Calculated properties

r²SCAN run on monoclinic La2Bi4O9 (space group C2) finished: hole mass (harmonic mean over directions) = 2.066 m_e
PET-OMat-S (machine-learned potential) run on Sr2Co2CP2 (space group C2/m) (remark: without LO-TO splitting) finished: highest zone-center phonon = 877 cm-1